Task: estimate the WC result for Zn3Cd2S4Se (#160) (at 1 GPa).
Answer: theoretical band gap E_g 1.4 eV